Computed values

SnGe2O6 in C2/c by r²SCAN shifted to the HSE06 gap -> direct-transition absorption onset at α = 1 × 10⁴ cm⁻¹ 4.57 eV, calculated E_onset − Eg 0.35 eV, direct-transition absorption onset at α = 10 × 10⁴ cm⁻¹ 5.47 eV, direct-transition absorption coefficient α(589 nm) 0.00 per μm, ideal solar cell efficiency for a 0.5 μm thick absorber with direct absorption only 0.0 %
W3MoSe2S6 in P-6m2 by r²SCAN+rVV10 shifted to the HSE06 gap -> refractive index extrapolated to infinite wavelength 3.42, electronic dielectric constant 11.7, real part of the complex refractive index at 589 nm 4.34, optical birefringence (λ → ∞) 0.737, 589 nm birefringence 1.685, direct-transition absorption onset at α = 1 × 10⁴ cm⁻¹ 1.97 eV
NaMnVCl6 in P-31c by r²SCAN+U shifted to the HSE06 gap -> calculated E_onset − Eg 0.17 eV, direct-transition absorption onset at α = 10 × 10⁴ cm⁻¹ 3.73 eV, direct-transition absorption coefficient α(589 nm) 0.00 per μm, ideal solar cell efficiency for a 0.5 μm thick absorber with direct absorption only 7.4 %
Nb4GaAlC2 in P-6m2 by DFT-r2SCAN -> per-atom electron population of the occupied Nb(4d) states 4.1, occupied Nb 4d band center relative to the Fermi level -3.22 eV, per-atom electron population of the occupied Ga(4s) states 1.1, occupied Ga 4s band center relative to the Fermi level -6.46 eV, per-atom electron population of the occupied Ga(4p) states 2.1, occupied Ga 4p band center relative to the Fermi level -3.00 eV
ZnAu2F8 in P4/mcc by r²SCAN shifted to the HSE06 gap -> direct-transition absorption onset at α = 1 × 10⁴ cm⁻¹ 4.32 eV, calculated E_onset − Eg 0.58 eV, direct-transition absorption onset at α = 10 × 10⁴ cm⁻¹ 5.95 eV, direct-transition absorption coefficient α(589 nm) 0.00 per μm, ideal solar cell efficiency for a 0.5 μm thick absorber with direct absorption only 0.0 %
C6H14Bi2I8N2O4S2 in P21 by r²SCAN+rVV10 -> average Bader charge of N -1.12 e, average Bader charge of H 0.35 e, average Bader charge of Bi 1.19 e, average Bader charge of C 0.64 e, average Bader charge of O -1.24 e, average Bader charge of S -0.01 e
Ca5Al2As6 in Pbam by DFT-r2SCAN -> ΔEf -1.19 eV/atom
Dy2Pd2Cd in P4/mbm by DFT-r2SCAN -> DOS at EF 0.66 per eV per atom
Sr2HfSnO6 in P21/c by DFT-r2SCAN -> average Bader charge of Sr 1.62 e, average Bader charge of Hf 2.68 e, average Bader charge of Sn 2.58 e, average Bader charge of O -1.42 e
LaCo4Ge6 in I-42m by DFT-r2SCAN -> lightness in the CIE L*a*b* color space 77, redness (a*) 1, b* (CIELAB color) 1, CIE 1976 a,b chroma 2
CaSc4Sb5 in Immm by r²SCAN+rVV10 -> average Bader volume of Ca 13.9 Å³, average Bader volume of Sc 12.4 Å³, average Bader volume of Sb 39.9 Å³
Ba2Pd4In3Ga in P-4m2 by DFT-r2SCAN -> ΔEf -0.66 eV/atom
Ba2NiPd3Sb4 in P-4m2 by DFT-r2SCAN -> ε2^inter(0.5 eV) 54, ε2^inter(0.75 eV) 35, ε2^inter(1 eV) 28, ε2^inter(1.25 eV) 14, ε2^inter(1.5 eV) 9.9, ε2^inter(2 eV) 7.6
Hf3Rh2CuGaAl2 in Amm2 by DFT-r2SCAN -> minimum Cu–Al interatomic distance 2.49 Å, minimum Cu–Ga interatomic distance 2.50 Å, minimum Rh–Al interatomic distance 2.68 Å, minimum Hf–Rh interatomic distance 2.74 Å
NaPb2YBr8 in P2/m by DFT-HSE06 -> calculated direct gap Eg^dir 4.04 eV, calculated band gap including spin-orbit coupling 3.32 eV, calculated minimum direct band gap with spin-orbit coupling 3.32 eV
SnSiSe4 in P-42c by DFT-r2SCAN -> Eg (r2SCAN, no SOC) 0.72 eV